Simulation summary

PBEsol at r2SCAN's lattice run on cubic Sc₂O₃, complex of an interstitial H atom and a Zr atom occupying a Sc lattice site, charge 0, C1 symmetry, local vibrational mode: the 2nd highest of 3 finished: ω_harm (80-site cell, 1 k-point) = 1238 cm⁻¹
r2SCAN+rVV10 run on OH-terminated α-cristobalite SiO₂(101) with 4.9 single Si-OH groups per nm², band of the Si-O stretch of O bonded to La and Si (the lower in wavenumber of 2 such; one mode per cell) at the reacting site before the step La-O-H* + HfCl4 → La-O-HfCl3* + HCl (earlier: LaCp3 binds at O-H and loses Cp as CpH, then H2O replaces the grafted group's Cp with OH, releasing CpH (twice)), 1.6 nm² surface cell (remark: such values missed their lab check in r2SCAN+rVV10; other bonds also changed, which the equation doesn't show) finished: harmonic wavenumber = 1030 cm⁻¹, vibrational wavenumber in the harmonic approximation with hydrogen exchanged for deuterium = 1029 cm⁻¹
r2SCAN+rVV10 run on H-terminated Si₀.₅Ge₀.₅(100)-(2×1) (one H per dimer atom), gain peak (mostly the antisymmetric C-H stretch of CH3 bonded to C) in the infrared difference spectrum (after less before, reacting groups only, field normal to the surface, 20 cm-1 line width) of the step Si-H* + Hf(NEtMe)4 → Si-Hf(NEtMe)3* + HNEtMe, 1.2 nm² surface cell (remark: one random arrangement of the alloy; the product may have lower forms) finished: harmonic wavenumber = 3091 cm⁻¹
r2SCAN+rVV10 run on hydroxyl-terminated monoclinic HfO₂(1̄11) with 2.3 terminal and 2.3 bridged OH per nm², band of the umbrella of CH3 bonded to S (one mode per cell) at the reacting site after the step OH* + MeSO3H → O3SMe* + H2O, 1.3 nm² surface cell (remark: such values missed their lab check in r2SCAN+rVV10; the product may have lower forms) finished: harmonic wavenumber = 1340 cm⁻¹
r2SCAN+rVV10 run on β-Si₃N₄(0001) with surface densities of 6.0 nm⁻² for NH₂ and 6.0 nm⁻² for NH, band of the antisymmetric N-H stretch of hydrogen-bonded NH2 bonded to Ru and Si (one mode per cell) at the reacting site after the step Ru(chd)(CO)3 → Ru(chd)(CO)2* + CO (chd = 1,3-cyclohexadiene), 1.5 nm² surface cell (remark: such values missed their lab check in r2SCAN+rVV10; the product may have lower forms) finished: harmonic wavenumber = 3480 cm⁻¹, vibrational wavenumber in the harmonic approximation with hydrogen exchanged for deuterium = 2552 cm⁻¹
r2SCAN+rVV10 run on a-InGaZnO₄ (6.9 OH/nm²), band of the O-H stretch of OH bonded to two Zn (one mode per cell) at the reacting site before the step O-H* + WF6 → O-WF5* + HF, 1.2 nm² surface cell (remark: such values missed their lab check in r2SCAN+rVV10; one small patch, and a learned potential made the glass) finished: harmonic wavenumber = 3762 cm⁻¹, anharmonicity-corrected wavenumber (Morse model) = 3573 cm⁻¹, vibrational wavenumber in the harmonic approximation with hydrogen exchanged for deuterium = 2739 cm⁻¹
DFT-r2SCAN run on bixbyite In₂O₃ [Ia3̄], complex of a Sn atom occupying an In lattice site and a C atom occupying an O lattice site, charge 0, C1 symmetry, local vibrational mode: the only one (remark: its lab check passed, but had no case like this) finished: harmonic wavenumber = 741 cm⁻¹, harmonic LVM frequency (defect carbon as ¹³C instead of ¹²C) = 715 cm⁻¹
DFT-r2SCAN run on ordered Hf₀.₅Zr₀.₅O₂ [Pc], complex of an Y atom occupying a Zr lattice site and a N atom occupying an O lattice site, polar orthorhombic phase, Hf and Zr in alternate (001) planes, charge +3, at a 3-fold site of O, C1 symmetry, local vibrational mode: the 2nd highest of 2, mainly a stretch of O-N (remark: its lab check passed, but had no case like this) finished: harmonic wavenumber = 978 cm⁻¹, localised-mode wavenumber in the harmonic approximation for ¹⁵N rather than ¹⁴N on the defect's N site = 958 cm⁻¹, harmonic frequency ω with an O atom 1.36 Å away from the defect's N labeled as ¹⁸O instead of ¹⁶O = 962 cm⁻¹
RPBE at r2SCAN's lattice run on beta-Ga2O3 [C2/m], Ge on Ga's site next to N on O's site, charge 0, at a 4-fold site of Ga and a 4-fold site of O, Cs symmetry, local vibrational mode: the only one, mainly a stretch of Ge-N (remark: its lab check passed, but had no case like this) finished: harmonic wavenumber = 857 cm⁻¹
DFT-r2SCAN run on diamond-cubic Ge [Fd-3m], Al on Ge's site next to N on Ge's site, at the measured lattice, charge -2, Cs symmetry, local vibrational mode: the 5th highest of 5, mainly a stretch of Ge-Al (remark: the cell may be too small) finished: harmonic wavenumber = 318 cm⁻¹
RPBE at r2SCAN's lattice run on CuAu-type In₀.₅Ga₀.₅As, complex of an interstitial H atom and a missing In atom, In and Ga in alternate (001) planes (the real alloy is mostly random), charge -1, Cs symmetry, local vibrational mode: the highest of 3, mainly a stretch of As-H finished: ω_harm (64-site cell, 1 k-point) = 2000 cm⁻¹
HSE06 at r2SCAN's lattice run on hexagonal La₂O₃ [P3̄m1], complex of a missing O atom and a Si atom occupying a La lattice site, charge +1, at a 4-fold site of O, C1 but nearly Cs symmetry, local vibrational mode: the 3rd highest of 3, mainly a stretch of O-Si (remark: its lab check passed, but had no case like this) finished: harmonic wavenumber = 657 cm⁻¹
rev-vdW-DF2 run on clean GaN(101̄0), band of the skeletal bend at N bonded to two C and Ga (mixed with the Ga-N stretch of N bonded to two C and Ga; skeletal bend at Ga bonded to four N; one mode per cell) at the reacting site after the step SiMe3(NMe2) → SiMe3* + NMe2*, 1.0 nm² surface cell (remark: the product may have lower forms) finished: harmonic wavenumber = 345 cm⁻¹
rev-vdW-DF2 run on α-Al₂O₃(0001) (hydroxylated, bridging OH: 15.3 nm⁻²), band of the Al-O stretch of OH bonded to two Al (one mode per cell) at the reacting site before the step O-HfCl3* + H2O → O-HfCl2(OH)* + HCl (earlier: HfCl4 binds at O-H and loses Cl as HCl), 1.4 nm² surface cell (remark: such values missed their lab check in r2SCAN+rVV10; less sure, as it couples to atoms that were held) finished: harmonic wavenumber = 681 cm⁻¹
DFT-r2SCAN run on 2H-WSe2 [P63/mmc], Mo on W's site next to P on Se's site, 2H polytype, at the measured lattice, charge -1, Cs symmetry, local vibrational mode: the 3rd highest of 4 finished: harmonic wavenumber = 343 cm⁻¹
rev-vdW-DF2 run on adsorbate-free Ru(0001), band of the symmetric Si-C stretch of CH3 bonded to Ru and Si (one mode per cell) at the reacting site before the step SiMe3* → SiMe2* + Me* (earlier: SiMe3(NMe2) dissociates at its bond to NMe2), 1.0 nm² surface cell (remark: such values missed their lab check in r2SCAN+rVV10) finished: harmonic wavenumber = 556 cm⁻¹
r2SCAN+rVV10 run on bare Ir(111), band of the C-H stretch of CH2 bonded to C and Ir (the lower in wavenumber of 2 such; one mode per cell) at the reacting site after the step ZnEt* → Zn* + Et* (earlier: ZnEt2 dissociates at its bond to Et), 1.0 nm² cell (remark: such values missed their lab check in r2SCAN+rVV10; noisy force constants; the product may have lower forms) finished: harmonic wavenumber = 2923 cm⁻¹, anharmonicity-corrected wavenumber (Morse model) = 2769 cm⁻¹, vibrational wavenumber in the harmonic approximation with hydrogen exchanged for deuterium = 2130 cm⁻¹
PBEsol at r2SCAN's lattice run on wurtzite BeO [P63mc], vacancy of O next to interstitial H, charge -1, Cs symmetry, local vibrational mode: the 2nd highest of 3 finished: harmonic wavenumber = 1667 cm⁻¹
DFT-PBEsol run on (110)-oriented silicon with hydrogen surface termination outside the reaction site, band of the antisymmetric Ge-H stretch of GeH3 bonded to Ge (2 modes per cell) at the reacting site after the step Ge2H6(g) → Ge2H5* + H* (at two bonded surface atoms (bare Si and bare Si)), 1.3 nm² surface cell (remark: the product may have lower forms) finished: intensity-weighted band center in the harmonic approximation = 2095 cm⁻¹
HSE06 at r2SCAN's lattice run on 4H-SiC [P6₃mc], complex of a F atom occupying a C lattice site and C on the Si site, 4H polytype, charge +2, Cs symmetry, local vibrational mode: the 3rd highest of 3, mostly of atoms other than the defect's C and F, in a phonon gap (remark: its lab check passed, but had no case like this) finished: harmonic wavenumber = 693 cm⁻¹
HSE06 at r2SCAN's lattice run on monoclinic ZrO₂, complex of an Y atom occupying a Zr lattice site and a C atom occupying an O lattice site, charge +3, at a 3-fold site of O, C1 symmetry, local vibrational mode: the 3rd highest of 3 (remark: its lab check passed, but had no case like this) finished: harmonic wavenumber = 869 cm⁻¹
r2SCAN+rVV10 run on bare Mo(110), loss peak (mostly the antisymmetric stretch of H bonded to Mo and Si; the higher in wavenumber of 2 such) in the infrared difference spectrum (after less before, reacting groups only, field normal to the surface, 20 cm-1 line width) of the step SiH2Cl* → SiH2* + Cl* (earlier: SiH2Cl2 dissociates at its bond to Cl), 1.1 nm² cell (remark: such values missed their lab check in r2SCAN+rVV10; the product may have lower forms) finished: harmonic wavenumber = 1178 cm⁻¹
r2SCAN+rVV10 run on bare Rh(111), band of the Rh-O stretch of O bonded to Mo and Rh (2 modes per cell) at the reacting site after the step MoO2Cl2 → MoO2Cl* + Cl*, 1.0 nm² cell (remark: such values missed their lab check in r2SCAN+rVV10; the product may have lower forms) finished: intensity-weighted band center in the harmonic approximation = 373 cm⁻¹
RPBE at r2SCAN's lattice run on ZnO, complex of a N atom occupying an O lattice site and a N atom occupying an O lattice site, charge -1, Cs symmetry, local vibrational mode: the 3rd highest of 3 (remark: its lab check passed, but had no case like this; may lie within the host's longitudinal optical band) finished: harmonic wavenumber = 603 cm⁻¹